Simulation summary

RPBE ΔSCF on r2SCAN+rVV10 geometries predicts that an O atom (bonded to 3 Ti of the surface) of reacted OH (split into O (on Ti) and H2O (with OH from the slab, with no bond to the surface)) on TiN(111) with a mixed O/OH termination (O:OH = 2:1) filling all sites of the next N layer (areal coverage of 1.08 per square nanometer) (remark: not checked against measurements; an idealized termination; other products may be lower) has a core-level O 1s binding-energy shift (relative to O bonded to 2 H in gaseous H2O, after adding the adsorbate-free surface's work function) of -6.58 eV. HSE06 on r2SCAN geometries (VASP) gives oxygen occupying the silicon site at a fault with the (4,1) stacking sequence on the (0001) plane of hexagonal silicon carbide (space group P6<sub>3</sub>mc) (4H polytype, Zhdanov symbol read towards the Si-terminated face, charge state q = 0) (remark: not checked against measurements) a segregation energy (on the site nearest the fault plane, negative if bound, from the bulk's hexagonal site) of 0.004 eV and a segregation energy (on the lowest site near the fault, negative if bound, from the bulk's hexagonal site) of -0.012 eV. r2SCAN+rVV10 predicts that the etch step *CuBr + *Br → CuBr2(g) (the Cu is an adatom, and takes Br from the terrace) on Cu(100) with a terrace Br coverage of 3.9 nm⁻² (lateral cell area of 1.01 nm²) (remark: not checked against measurements) has a reaction energy (to the adsorbed products, before desorption) of -0.09 eV. HSE06-D3(BJ)//r2SCAN+rVV10 gives the reaction O-H* + HfCp(NMe2)3 → O-Hf(C5H5)(NMe2)2* + HNMe2 (HfCp(NMe2)3 = (cyclopentadienyl)tris(dimethylamido)hafnium) at a full inhibitor layer of 1,2,4-triazole (bound by triazole + OH* → C2H2N3* + H2O; 3.4 per nm²), less one molecule per cell, on amorphous SiO2 with 4.1 OH per nm² (1.45 nm² cell) (remark: not checked against measurements; from a constrained structure, not a true saddle; one patch of a glass that a learned potential made; the slab has a lower form) a transition-state energy (relative to the separated reactants) of -0.47 eV, an activation barrier (from the adsorbed state) of 0.51 eV and a shift of the transition-state energy by the inhibitor (inhibited less uninhibited surface, each at its best site) of 1.20 eV. ωB97X-D3(BJ) predicts that gaseous VOF2⁻ (triplet, anion of: difluorooxovanadium) has a V-O distance of 1.621 Å, a V-F distance (center to ligand) of 1.870 Å, a F-V-F angle of 112 degrees and a F-V-O angle of 124 degrees. ωB97M-V//ωB97X-D3(BJ) predicts that the electron-induced ion-pair dissociation of gaseous W(CO)<sub>3</sub>(NH<sub>3</sub>) into NH<sub>3</sub>⁺ and W(CO)<sub>3</sub>⁻ (remark: not checked against measurements) has a thermochemical threshold energy at 0 K of 10.04 eV. r2SCAN gives indium on an aluminum site at an I1-type (0001) stacking fault in hexagonal aluminum nitride (space group P6<sub>3</sub>mc) (defect charge of 0) (remark: not checked against measurements) a segregation energy (on the site nearest the fault plane, negative if bound) of -0.084 eV, a segregation energy (on the lowest site near the fault, negative if bound) of -0.101 eV and a change in the fault energy per 1% of sites (estimated for a dilute random solution) of -1.3 mJ/m². r2SCAN+rVV10 gives Pt(PF<sub>3</sub>)<sub>4</sub> adsorbed on the hydroxylated (0001) surface of α-Al<sub>2</sub>O<sub>3</sub>, with 15.3 bridging OH groups per nm² (0.73 intact molecules per nm²) a deformation energy of the surface of 0.03 eV, a deformation energy of the adsorbate of 0.03 eV, an interaction energy of the deformed adsorbate and surface of -0.84 eV and a nonlocal dispersion term of the adsorption energy of -0.53 eV. ωB97X-D3(BJ) gives gaseous MoI4⁺ (doublet, cation of: molybdenum tetraiodide) a Hirshfeld charge on the Mo atom of 0.41 e, a Hirshfeld charge on each I atom of 0.15 e, a Hirshfeld spin population on the Mo atom of 0.77 and a Hirshfeld spin population on each I atom of 0.06. RPBE gives the W vacancy on Si-terminated W5Si3-type W5Si3(100) (unreconstructed, termination with the lowest surface energy) (remark: the same calculation in r2SCAN missed its lab check on pure metals' adatoms; may not be converged with the cell's size; uses lower magnetic states in which it wasn't relaxed) a migration barrier (along [001]) of 1.50 eV and an activation energy of diffusion, formation plus migration (along [001], stoichiometric crystal at 300 °C) of 1.95 eV. HSE06 (relaxed in HSE06) gives interstitial N<sub>2</sub> in a-InGaZnO with In:Ga:Zn = 10:1:1 (void-adjacent site where it sits as molecular N<sub>2</sub> in charge state 0, one N bonded to In at 2.61 Å and the other to no metal, E<sub>F</sub> at the CBM, relative to N<sub>2</sub> gas) (remark: a learned potential made the glass; not checked against measurements; without dispersion; one site in one model) a formation energy (charge 0) of 1.82 eV. r2SCAN+rVV10 predicts that a gain peak (mostly the Ge-H stretch of GeH bonded to three Si) in the infrared difference spectrum (after less before, reacting groups only, field normal to the surface, 20 cm-1 line width) of the step SiH2Cl2(g) → SiHCl2* + H* (at neighbouring atoms of two dimers in one row (bare Ge and bare Ge)) on clean Si(001)-2×1 (2.4 nm² cell) (remark: not checked against measurements; this method's intensities are noisy on Si and Ge, and weak ones by twofold or more; the product may have lower forms) has an infrared intensity gained (per cell, as that of one line of the same height) of 17 km/mol. TASK on r2SCAN geometries predicts that Ge (Fd-3m) with Tl on 0.781% of the Ge sites (3.4×10²⁰ cm⁻³) (periodic array of neutral dopants, at the undoped r2SCAN lattice, no spin-orbit coupling, conduction band edge taken at L) (remark: not checked against measurements) has a number of free holes per dopant of 1. ωB97X-D3(BJ) gives the reaction of Pt(CH<sub>2</sub>CHCH<sub>2</sub>)<sub>2</sub> with HCOOH to form Pt(CH<sub>2</sub>CHCH<sub>2</sub>)(HCOO) and CH<sub>3</sub>CHCH<sub>2</sub> in the gas phase a Pt-C distance (reacting bond in the first reactant) of 2.11 Å, a Pt-C Mayer bond order (reacting bond in the first reactant) of 1.77, a Hirshfeld charge on the Pt in the first reactant of 0.27 e, a H-O distance (reacting bond in the second reactant) of 0.97 Å and a H-O Mayer bond order (reacting bond in the second reactant) of 0.95. PBEsol gives Pca2₁ HfO<sub>2</sub> with 3.12% Ba on cation sites, compensated by vacancies on 1.56% of O sites ((001) film, in-plane biaxial strain -1%, a single quasi-random Hf<sub>31</sub>BaO<sub>63</sub> configuration, best (lowest) unconstrained path found for reversing P in 32 f.u.) (remark: not checked against measurements; the path passes a structure below both polar states) a switching barrier of 32.0 meV per formula unit. transition-state theory on optB88-vdW//r2SCAN+rVV10 (no better than guessing on published processes) predicts that the initial uptake of bis(ethylcyclopentadienyl)ruthenium after the inhibitor butanal (100 Pa; a layer with a one-molecule gap in each cell wherever it stays) on bare W(110) versus methylated amorphous SiO<sub>2</sub> (SiOCH model) with 2.8 Si-CH<sub>3</sub> per nm² and 1.4 OH per nm² (precursor gas at 10 Pa) (remark: r2SCAN+rVV10 missed its lab check on sticking probabilities; first steps on ideal surfaces, not a film's selectivity; one patch of a glass that a learned potential made; the limits are for a further step that takes 1 s or no time; the slab may have a lower form; this approach missed its lab check on selectivity; uptake on SiOCH may be too high; uptake on W(110) may be too high) has a lower limit of log10 of the uptake rate on W(110) over that on SiOCH (150 °C) of 14.0 and a upper limit of log10 of the uptake rate on W(110) over that on SiOCH (150 °C) of 17.7. HSE06 ΔSCF gives an Al atom (bonded to 5 O at 1.82 to 1.93 Å; 6.4 Å into the amorphous Al2O3 from the interface) in a stack of Ga-terminated GaAs(001)/Al<sub>2</sub>O<sub>3</sub> heterostructure (remark: atoms' shifts narrowly missed their lab check; one small model of the interface; the frozen core made Al's shifts 12% off in test molecules) a core-level Al 2p binding-energy shift (relative to the mean line inside the amorphous Al2O3) of 0.92 eV. r2SCAN gives the sulfur-hydrogen pair (S<sub>O</sub>–H<sub>i</sub>) in beta-gallia (space group C2/m) (charge +1, at a 3-fold site of O, C1 symmetry, local vibrational mode: the highest of 2, mainly a stretch of O-H) (remark: the structure may be metastable in r2SCAN; rough, as the stretch pulls hard on its neighbours) a harmonic wavenumber of 3451 cm-1, a harmonic wavenumber (D in place of the defect's H) of 2510 cm-1 and a harmonic wavenumber (¹⁸O in place of ¹⁶O at an O 0.98 Å from the defect's H) of 3441 cm-1. r2SCAN-D4/SMD//B3LYP-D4 predicts that Ge–O bond breaking by H<sub>3</sub>PO<sub>4</sub>(aq) in the oxide of SiGe modeled as a Ge(OH)<sub>3</sub>-OSi(OH)<sub>3</sub> cluster (explicit solvation by 3 further H2O, 1 mol dm⁻³ etchant, by an associative mechanism) (remark: this method missed its lab check) has a Gibbs energy of the product complex relative to the separated reactants (25 °C) of 2.0 kJ/mol. HSE06 on r2SCAN geometries gives a Ga atom (bonded to 4 O at 1.83 to 1.90 Å) in amorphous InGaZnO4 (defect-free, quenched sample 7) (remark: such values missed their lab check; a learned potential made the glass) a quadrupole coupling C_Q of ⁷¹Ga of -15.2 MHz. rev-vdW-DF2//r2SCAN+rVV10 predicts that Si<sub>2</sub>Cl<sub>6</sub> on pristine cubic (bixbyite) Y<sub>2</sub>O<sub>3</sub>(111) (coverage 0.52 per nm², reacted: split into Si2Cl4 (on O) and 2 × Cl (on Y), 2 Si-Cl bonds opened) (remark: not checked against measurements; other products may be lower) has a reactive adsorption energy from the gas (negative if exothermic) of -6.65 eV. HSE06 predicts that an O vacancy near the interface of Si4O5N2 on Si(001) (2.8 Å into the amorphous Si4O5N2 from interface 1, at a site bonded to 2 Si) (remark: one site in one model; one charge is only metastable; includes a wider rearrangement of the stack; not converged with the cell's size; this method missed its lab check) has a transition level above valence band of Si (+2/0) of -0.56 eV, a transition level below conduction band of Si (+2/0) of 1.69 eV, a transition level above valence band of amorphous Si4O5N2 (+2/0) of 1.84 eV, a transition level below conduction band of amorphous Si4O5N2 (+2/0) of 4.16 eV, a transition level above valence band of Si (+1/0) of -0.84 eV and a transition level below conduction band of Si (+1/0) of 1.97 eV. RPBE//rev-vdW-DF2 predicts that adsorbed cyclopentadiene (C5H6) on Mo(111) (remark: the same calculation in rev-vdW-DF2 missed its lab check) has an adsorption energy (negative if bound) of -1.00 eV and a formation energy (against CH4(g) and H2(g)) of 5.50 eV. LAK on r2SCAN geometries predicts that an O atom (bonded to 2 Ga and 1 Zn; 3.22 Å from the defect) at an O vacancy (charge +2; the missing O was bonded to 3 Ga; nearest metals Ga at 2.5 Å, Ga at 2.6 Å, Ga at 2.8 Å, Zn at 3.5 Å and Ga at 3.6 Å) in amorphous In-Ga-Zn oxide (In:Ga:Zn = 1:2:1) (remark: such values missed their lab check; a learned potential made the glass; includes a lasting rearrangement of the glass) has a quadrupole coupling C_Q of ¹⁷O of 5.60 MHz. rev-vdW-DF2 gives CH<sub>2</sub>NC(CH<sub>3</sub>)NC on Ir(111) a net Bader charge on the adsorbate of -0.51 e, a work function change on adsorption (one adsorbate per 1.03 nm²) of -0.90 eV and a highest harmonic wavenumber of the adsorbate of 3067 cm-1. PBE0-D3(BJ)/SMD//B3LYP-D4 gives the reaction of the F⁻ anion with SiF<sub>3</sub>–OSiH<sub>3</sub> (model compound for SiO<sub>2</sub>) that cleaves the Si–O linkage in water (explicit solvation by 3 further H2O, 1 mol dm⁻³ etchant, by an associative mechanism) (remark: this method missed its lab check; rough, as its top isn't a saddle) a Gibbs energy barrier at 25 °C (largest rise from the reactants or any minimum reached first) of 50.8 kJ/mol and a log10 of the Eyring rate per bond in s⁻¹ (25 °C, 1 mol/L of etchant) of 3.9. r2SCAN+rVV10 with HSE06 band edges gives B on W's site in 2H-WS2 (space group P63/mmc) (remark: this method missed its lab check) a transition level above valence band (0/-1) of 0.45 eV, a transition level below conduction band (0/-1) of 1.13 eV, a transition level above valence band (-1/-2) of 1.13 eV and a transition level below conduction band (-1/-2) of 0.45 eV. r2SCAN ΔSCF predicts that an O atom (neighbours Ga at 1.81 Å (which has 4 O), Ga at 1.84 Å (4 O), Ga at 2.01 Å (5 O); 2.26 Å from the defect) at an O vacancy holding one H (charge +1; as H on metal; the missing O was bonded to 3 Ga; nearest metals Ga at 1.8 Å, Ga at 2.0 Å, Ga at 2.1 Å, Ga at 2.8 Å and Ga at 3.4 Å) in amorphous In-Ga-Zn oxide (In:Ga:Zn = 1:4:1) (remark: not checked against measurements; a learned potential made the glass; without the cell's charged background, about 0.2 eV higher per unit of positive charge) has a core-level O 1s binding-energy shift (relative to its element's mean in the defect-free film) of 0.54 eV. r2SCAN+rVV10//rev-vdW-DF2 predicts that CHC* → CH* + C* on Al/Ni-terminated NiAl(110) (remark: the same calculation in rev-vdW-DF2 missed its lab check; the saddle has no imaginary mode on a rigid slab) has an activation barrier from the adsorbed reactant of 1.55 eV. unimolecular rate theory on ωB97M(2)//PBE0-D3(BJ) gives gaseous Al(dmap)Cl2 (10 Pa in 100 Pa of N2, dmap: 1-dimethylamino-2-propoxide) (remark: the same calculation in ωB97M-V missed its lab check on main-group rates) a log10 of the total one-step unimolecular decomposition rate in s⁻¹ (100 °C) of -23.2, a log10 of the total one-step unimolecular decomposition rate in s⁻¹ (200 °C) of -14.4, a log10 of the total one-step unimolecular decomposition rate in s⁻¹ (300 °C) of -9.5, a log10 of the total one-step unimolecular decomposition rate in s⁻¹ (400 °C) of -5.9 and a temperature at which the total one-step unimolecular decomposition rate reaches 0.01 s⁻¹ of 540 °C. HSE06 predicts that nitrogen vacancy near the Si<sub>3</sub>N<sub>4</sub>/Si(111) interface (site in the amorphous Si<sub>3</sub>N<sub>4</sub> film, 3.6 Å off interface 2, CN = 3 (Si)) (remark: one site in one model; a metastable level; the glass itself may hold the carrier; the carrier is trapped on other atoms nearby; not converged with the cell's size; this method missed its lab check; includes rebonding) has a mass-weighted displacement ΔQ between the charge states (0/-1) of 7.1 amu^½ Å. HISS predicts that phosphorus substituting for oxygen in monoclinic hafnium dioxide (space group P2<sub>1</sub>/c) (O sublattice position coordinated by 3 Hf atoms, mean separation 2.08 Å, total spin magnetization 0 μB (charge state +7), 1 μB (charge state +6)) (remark: it has rearranged away from the named sites; one charge is never the lowest (negative U); an unsure charge correction; the host also self-traps holes; such values missed their lab check) has a vertical emission energy if radiative (hole capture at charge +6) of 0.93 eV and a vertical photoionization energy (hole release from charge +7) of 5.11 eV.